Relaxed structures from a DFT study of Te on As's site in In3AlAs4 (P-43m)

They can include metastable forms and reference structures, such as a clean host or a free molecule. Learned potentials proposed many of the starting structures, and made any amorphous part.

A periodic cell (Al6As23In18Te, charge +1), relaxed in r2SCAN+rVV10:
48
Lattice="-5.9727 -5.9727 5.9727 -5.9727 5.9727 5.9727 -5.9727 0 -11.9455" pbc="T T T"
As -7.427 1.405 -7.399
In -8.819 -2.85 -6.112
Al -5.949 0.023 -5.969
In -8.974 2.971 -5.97
Te -10.5 -4.523 -4.526
As -7.365 -1.398 -4.524
As -10.515 1.419 -4.547
As -4.531 1.435 -4.543
In -8.955 0.015 -2.991
In -2.994 -0.015 -3.005
In -11.935 2.974 -3.005
In -5.957 2.977 -2.983
In -12.08 -2.836 -2.848
As -13.355 1.402 -1.457
As -10.483 -1.392 -1.394
As -4.539 -1.426 -1.432
As -7.4 1.431 -1.439
As -10.533 4.515 -1.413
In -8.952 -2.99 0.014
Al -11.927 0.025 0.027
Al -5.981 -0.008 -0.014
In -8.95 2.969 0.006
As -13.351 -1.46 1.404
As -7.403 -1.426 1.426
As -10.498 1.431 1.449
As -4.563 1.431 1.408
As -7.404 4.536 1.424
In -3.011 0.02 2.949
In -5.978 -2.987 2.967
In -8.95 -0.009 2.992
In -11.919 2.989 2.983
In -5.986 2.972 2.971
In -14.786 -0.136 3.121
As -7.425 -4.534 4.511
As -10.514 -1.429 4.538
As -4.563 -1.41 4.513
As -7.402 1.426 4.539
As -4.533 4.518 4.515
As -13.336 1.455 4.569
Al -6.084 5.865 5.861
In -8.979 -3 5.962
Al -11.934 -0.013 5.984
Al -5.974 0.009 5.97
In -8.97 2.972 5.956
As -7.435 -1.413 7.376
As -10.524 1.436 7.395
As -7.429 4.517 7.412
In -8.984 0.017 8.94

A periodic cell (Al6As23In18Te, charge -1), relaxed in r2SCAN+rVV10 with forces of up to 0.14 eV/Å left:
48
Lattice="-5.9727 -5.9727 5.9727 -5.9727 5.9727 5.9727 -5.9727 0 -11.9455" pbc="T T T"
As -7.381 -1.43 -10.471
As -7.404 1.417 -7.417
In -8.126 -2.157 -6.783
In -8.926 2.984 -5.98
Al -6.032 -0.038 -5.924
Te -10.327 -4.399 -4.696
As -10.484 1.401 -4.571
As -4.555 1.436 -4.54
As -7.37 -1.407 -4.363
In -3.044 0.006 -2.961
In -11.938 2.896 -2.981
In -11.999 -2.92 -2.937
In -14.947 -0.053 -2.944
In -8.98 0.01 -2.933
In -5.967 2.957 -2.944
As -10.492 -1.46 -1.387
As -4.563 -1.418 -1.365
As -13.361 1.299 -1.402
As -7.425 1.451 -1.376
As -10.557 4.525 -1.409
In -8.936 -3.005 0.034
Al -11.935 -0.054 0.027
Al -5.995 0.027 0.035
In -8.958 3.027 0.033
As -10.517 1.432 1.44
As -4.553 1.451 1.437
As -13.361 -1.466 1.473
As -7.409 -1.426 1.45
As -7.415 4.569 1.48
In -6.003 -2.999 3.005
In -8.969 0.007 3.003
In -3.055 -0.038 3.021
In -6.005 2.969 2.995
In -14.888 -0.083 3.077
In -11.919 2.955 3.053
As -7.442 -4.563 4.546
As -10.523 -1.424 4.562
As -4.681 -1.427 4.583
As -13.352 1.405 4.596
As -7.46 1.467 4.569
As -4.573 4.498 4.561
Al -6.031 5.911 5.942
In -8.969 -2.986 5.974
Al -11.93 -0.001 6.027
Al -6.025 0.03 5.97
In -8.97 3.027 6.029
As -7.433 -1.421 7.398
As -10.504 1.428 7.452

A periodic cell (Al12As47In36Te, charge +1), relaxed in r2SCAN+rVV10:
96
Lattice="5.9727 11.9455 5.9727 5.9727 5.9727 -11.9455 -5.9727 11.9455 -5.9727" pbc="T T T"
Te 1.447 19.372 -16.465
As 1.42 16.468 -13.343
Al 0.002 11.949 -11.944
In -2.978 14.943 -11.947
In 3.003 14.923 -11.92
Al 0.012 17.931 -11.926
In 2.99 20.91 -11.912
As 4.519 10.549 -10.527
As 1.429 13.375 -10.518
As -1.422 16.498 -10.516
As 4.551 16.5 -10.508
As 1.432 19.353 -10.502
As 7.41 19.363 -10.506
As 4.552 22.475 -10.505
As 7.406 25.314 -10.51
In 0.026 14.95 -8.972
In 5.979 26.868 -8.961
In -0.003 8.971 -8.949
In 2.975 11.973 -8.942
In 5.975 14.942 -8.95
In 2.996 17.926 -8.949
In 5.977 20.913 -8.95
In 2.99 23.898 -8.948
In 5.839 9.118 -8.803
As 4.52 7.395 -7.371
As 1.429 10.525 -7.394
As 7.432 10.566 -7.352
As -1.398 13.368 -7.426
As 4.552 13.384 -7.393
As 1.438 16.495 -7.395
As 7.401 16.498 -7.393
As 4.552 19.354 -7.396
As 1.434 22.47 -7.393
As 7.406 22.47 -7.394
As 4.55 25.327 -7.395
In -2.833 15.088 -6.105
Al 0.001 5.976 -5.97
Al 0.019 11.958 -5.961
In 2.998 14.943 -5.967
In 8.941 14.92 -5.974
Al 0.032 17.946 -5.976
Al 5.974 17.924 -5.968
In 3 20.917 -5.973
In 8.946 20.902 -5.966
In 2.974 8.977 -5.947
Al 5.969 11.973 -5.94
As -1.398 10.495 -4.554
As 1.426 7.404 -4.543
As 4.55 10.523 -4.534
As 1.442 13.38 -4.54
As 7.4 13.386 -4.518
As -1.381 16.539 -4.514
As 4.552 16.498 -4.539
As 10.494 16.47 -4.532
As 1.453 19.358 -4.544
As 7.394 19.356 -4.536
As 4.551 22.473 -4.54
In -2.978 5.973 -2.977
In 3.003 6.001 -2.998
In 0.025 8.951 -2.969
In 5.978 8.971 -2.974
In 2.997 11.953 -2.976
In 0.033 14.938 -2.983
In 5.971 14.946 -2.972
In 2.997 17.925 -2.982
In 8.946 17.928 -2.988
In -0.003 20.893 -3.005
In 2.984 23.9 -2.999
In -2.832 11.817 -2.833
As 1.419 4.576 -1.453
As 1.439 22.441 -1.451
As -1.423 7.404 -1.422
As 4.551 7.41 -1.42
As 1.437 10.527 -1.421
As -1.383 13.408 -1.382
As 4.549 13.382 -1.42
As 1.44 16.502 -1.42
As 7.405 16.5 -1.42
As -1.42 19.355 -1.419
As 4.55 19.355 -1.422
Al 0.011 5.991 0.011
In 2.995 8.969 0.003
Al 0.028 11.946 0.029
Al 5.977 11.951 0.001
In 2.995 14.939 0.006
Al 0.003 17.919 0.003
In 2.983 20.894 0.007
As 1.431 7.416 1.432
As 4.551 10.525 1.428
As 7.408 13.383 1.423
As 4.55 16.497 1.434
In 2.989 6.006 2.989
In 2.976 11.94 2.976
In 5.979 14.93 2.974
As 4.524 13.386 4.525
Al 5.863 11.834 5.864

A periodic cell (Al6As23In18Te, charge +1), relaxed in HSE06:
48
Lattice="-5.9727 -5.9727 5.9727 -5.9727 5.9727 5.9727 -5.9727 0 -11.9455" pbc="T T T"
As -7.427 1.405 -7.399
In -8.819 -2.85 -6.112
Al -5.949 0.023 -5.969
In -8.974 2.971 -5.97
Te -10.5 -4.523 -4.526
As -7.365 -1.398 -4.524
As -10.515 1.419 -4.547
As -4.531 1.435 -4.543
In -8.955 0.015 -2.991
In -2.994 -0.015 -3.005
In -11.935 2.974 -3.005
In -5.957 2.977 -2.983
In -12.08 -2.836 -2.848
As -13.355 1.402 -1.457
As -10.483 -1.392 -1.394
As -4.539 -1.426 -1.432
As -7.4 1.431 -1.439
As -10.533 4.515 -1.413
In -8.952 -2.99 0.014
Al -11.927 0.025 0.027
Al -5.981 -0.008 -0.014
In -8.95 2.969 0.006
As -13.351 -1.46 1.404
As -7.403 -1.426 1.426
As -10.498 1.431 1.449
As -4.563 1.431 1.408
As -7.404 4.536 1.424
In -3.011 0.02 2.949
In -5.978 -2.987 2.967
In -8.95 -0.009 2.992
In -11.919 2.989 2.983
In -5.986 2.972 2.971
In -14.786 -0.136 3.121
As -7.425 -4.534 4.511
As -10.514 -1.429 4.538
As -4.563 -1.41 4.513
As -7.402 1.426 4.539
As -4.533 4.518 4.515
As -13.336 1.455 4.569
Al -6.084 5.865 5.861
In -8.979 -3 5.962
Al -11.934 -0.013 5.984
Al -5.974 0.009 5.97
In -8.97 2.972 5.956
As -7.435 -1.413 7.376
As -10.524 1.436 7.395
As -7.429 4.517 7.412
In -8.984 0.017 8.94

A periodic cell (Al6As23In18Te, net moment 1 μB), relaxed in HSE06:
48
Lattice="-5.9727 -5.9727 5.9727 -5.9727 5.9727 5.9727 -5.9727 0 -11.9455" pbc="T T T"
As -7.424 1.407 -7.388
In -8.765 -2.776 -6.148
Al -11.943 0.025 -5.96
Al -5.964 0.011 -5.962
In -8.965 2.985 -5.959
Te -10.482 -4.47 -4.524
As -7.347 -1.394 -4.488
As -10.503 1.425 -4.529
As -4.538 1.447 -4.543
In -8.945 0.017 -2.975
In -2.995 0.015 -2.998
In -11.928 2.995 -2.993
In -12.102 -2.788 -2.808
As -13.349 1.405 -1.452
As -10.464 -1.387 -1.376
As -4.531 -1.412 -1.419
As -7.392 1.45 -1.423
As -10.53 4.518 -1.392
In -8.933 -2.995 0.027
Al -11.928 0.022 0.028
Al -5.969 0.014 0.004
In -8.939 2.976 0.027
As -13.352 -1.448 1.423
As -7.391 -1.423 1.44
As -1.447 -1.448 1.446
As -4.545 1.443 1.431
As -7.401 4.562 1.435
As -10.496 1.439 1.459
In -11.917 -2.984 3.003
In -5.974 -2.993 2.978
In -8.935 0.011 3.004
In -3.002 0 2.974
In -11.91 2.979 3.016
In -5.989 2.989 2.972
In -14.805 -0.129 3.125
As -7.416 -4.535 4.528
As -10.503 -1.414 4.548
As -4.582 -1.398 4.529
As -4.537 4.519 4.534
As -13.334 1.445 4.581
As -7.396 1.454 4.553
Al -6.062 5.877 5.894
In -8.975 -3 5.958
Al -11.919 0.013 6.001
In -8.975 2.983 5.97
As -7.428 -1.412 7.366
As -10.5 1.434 7.425
In -8.962 -0.018 8.962

A periodic cell (Al6As23In18Te, charge -1), relaxed in HSE06:
48
Lattice="-5.9727 -5.9727 5.9727 -5.9727 5.9727 5.9727 -5.9727 0 -11.9455" pbc="T T T"
As -7.414 1.424 -7.413
In -8.136 -2.169 -6.769
In -8.938 2.987 -5.97
Al -6.032 -0.04 -5.932
Te -10.331 -4.375 -4.719
As -10.494 1.41 -4.564
As -4.549 1.432 -4.543
As -13.365 4.531 -4.5
As -7.368 -1.405 -4.365
In -3.034 0.009 -2.963
In -11.945 2.903 -2.97
In -5.965 2.956 -2.951
In -11.994 -2.925 -2.935
In -14.941 -0.052 -2.947
In -8.98 0.014 -2.942
As -10.483 -1.458 -1.396
As -4.556 -1.416 -1.371
As -13.365 1.298 -1.397
As -7.424 1.45 -1.383
As -10.546 4.517 -1.405
In -8.939 -3.006 0.032
Al -11.932 -0.056 0.025
Al -5.993 0.027 0.034
In -8.961 3.011 0.04
As -7.414 -1.426 1.449
As -4.546 1.448 1.438
As -13.368 -1.458 1.478
As -10.521 1.426 1.45
As -7.415 4.563 1.477
In -6.002 -2.991 3.007
In -8.969 0.005 3.005
In -3.049 -0.042 3.025
In -5.997 2.968 2.995
In -14.901 -0.068 3.07
In -11.918 2.961 3.052
As -7.43 -4.558 4.551
As -10.526 -1.425 4.56
As -4.676 -1.43 4.586
As -13.357 1.406 4.587
As -7.458 1.468 4.565
As -4.571 4.506 4.562
In -8.971 -2.99 5.972
Al -11.931 0.003 6.027
Al -6.022 0.028 5.97
In -8.976 3.017 6.026
Al -6.03 5.912 5.957
As -7.427 -1.433 7.396
As -10.505 1.428 7.46

A periodic cell (Al6As23In18Te, charge +1), relaxed in DD-RSH-CAM:
48
Lattice="-5.9727 -5.9727 5.9727 -5.9727 5.9727 5.9727 -5.9727 0 -11.9455" pbc="T T T"
As -7.427 1.405 -7.399
In -8.819 -2.85 -6.112
Al -5.949 0.023 -5.969
In -8.974 2.971 -5.97
Te -10.5 -4.523 -4.526
As -7.365 -1.398 -4.524
As -10.515 1.419 -4.547
As -4.531 1.435 -4.543
In -8.955 0.015 -2.991
In -2.994 -0.015 -3.005
In -11.935 2.974 -3.005
In -5.957 2.977 -2.983
In -12.08 -2.836 -2.848
As -13.355 1.402 -1.457
As -10.483 -1.392 -1.394
As -4.539 -1.426 -1.432
As -7.4 1.431 -1.439
As -10.533 4.515 -1.413
In -8.952 -2.99 0.014
Al -11.927 0.025 0.027
Al -5.981 -0.008 -0.014
In -8.95 2.969 0.006
As -13.351 -1.46 1.404
As -7.403 -1.426 1.426
As -10.498 1.431 1.449
As -4.563 1.431 1.408
As -7.404 4.536 1.424
In -3.011 0.02 2.949
In -5.978 -2.987 2.967
In -8.95 -0.009 2.992
In -11.919 2.989 2.983
In -5.986 2.972 2.971
In -14.786 -0.136 3.121
As -7.425 -4.534 4.511
As -10.514 -1.429 4.538
As -4.563 -1.41 4.513
As -7.402 1.426 4.539
As -4.533 4.518 4.515
As -13.336 1.455 4.569
Al -6.084 5.865 5.861
In -8.979 -3 5.962
Al -11.934 -0.013 5.984
Al -5.974 0.009 5.97
In -8.97 2.972 5.956
As -7.435 -1.413 7.376
As -10.524 1.436 7.395
As -7.429 4.517 7.412
In -8.984 0.017 8.94

A periodic cell (Al6As23In18Te, net moment 1 μB), relaxed in DD-RSH-CAM:
48
Lattice="-5.9727 -5.9727 5.9727 -5.9727 5.9727 5.9727 -5.9727 0 -11.9455" pbc="T T T"
As -7.419 1.404 -7.388
In -8.769 -2.782 -6.141
Al -11.941 0.023 -5.958
Al -5.963 0.012 -5.963
In -8.963 2.987 -5.961
Te -10.486 -4.476 -4.527
As -7.344 -1.392 -4.49
As -10.505 1.425 -4.532
As -4.54 1.445 -4.543
In -8.948 0.014 -2.976
In -2.993 0.016 -2.997
In -11.93 2.996 -2.992
In -12.096 -2.79 -2.811
As -10.467 -1.386 -1.37
As -4.535 -1.407 -1.417
As -13.347 1.403 -1.448
As -7.392 1.446 -1.424
As -10.532 4.521 -1.391
In -8.933 -2.995 0.03
Al -11.929 0.021 0.029
Al -5.97 0.017 0.003
In -8.938 2.977 0.026
As -13.35 -1.446 1.42
As -7.388 -1.416 1.437
As -1.446 -1.446 1.443
As -4.549 1.44 1.43
As -7.396 4.565 1.431
As -10.499 1.436 1.455
In -11.918 -2.983 3.004
In -5.975 -2.994 2.977
In -8.936 0.013 3.004
In -3.002 -0.001 2.974
In -11.908 2.979 3.015
In -5.989 2.988 2.973
In -14.807 -0.127 3.122
As -7.412 -4.536 4.532
As -4.584 -1.399 4.532
As -4.541 4.523 4.537
As -10.505 -1.409 4.551
As -13.333 1.446 4.583
As -7.392 1.448 4.557
Al -6.062 5.877 5.895
In -8.977 -3 5.959
Al -11.919 0.015 6
In -8.974 2.983 5.967
As -7.424 -1.411 7.365
As -10.502 1.434 7.422
In -8.963 -0.018 8.963

A periodic cell (Al6As23In18Te, charge -1), relaxed in DD-RSH-CAM with forces of up to 0.12 eV/Å left:
48
Lattice="-5.9727 -5.9727 5.9727 -5.9727 5.9727 5.9727 -5.9727 0 -11.9455" pbc="T T T"
As -7.41 1.417 -7.413
In -8.144 -2.18 -6.76
In -8.934 2.989 -5.973
Al -6.035 -0.042 -5.929
Te -10.313 -4.356 -4.745
As -10.495 1.41 -4.57
As -4.553 1.43 -4.547
As -13.36 4.536 -4.5
As -7.369 -1.407 -4.365
In -3.034 0.011 -2.963
In -11.947 2.9 -2.97
In -5.964 2.956 -2.951
In -11.987 -2.931 -2.941
In -14.943 -0.055 -2.946
In -8.985 0.015 -2.943
As -10.486 -1.458 -1.393
As -4.56 -1.413 -1.369
As -13.368 1.293 -1.389
As -7.423 1.447 -1.382
As -10.554 4.52 -1.403
In -8.937 -3.006 0.034
Al -11.933 -0.059 0.027
Al -5.993 0.029 0.033
In -8.961 3.014 0.038
As -7.409 -1.422 1.448
As -10.522 1.423 1.443
As -4.547 1.447 1.435
As -13.368 -1.454 1.478
As -7.412 4.568 1.475
In -6.001 -2.994 3.007
In -8.97 0.006 3.005
In -3.054 -0.045 3.025
In -5.997 2.969 2.995
In -14.91 -0.062 3.064
In -11.916 2.956 3.052
As -7.425 -4.562 4.556
As -10.529 -1.421 4.562
As -4.679 -1.435 4.596
As -13.357 1.402 4.588
As -7.455 1.465 4.569
As -4.575 4.509 4.568
In -8.97 -2.988 5.97
Al -11.931 0.005 6.027
Al -6.022 0.028 5.972
In -8.975 3.019 6.026
Al -6.023 5.918 5.964
As -7.422 -1.431 7.394
As -10.505 1.426 7.457
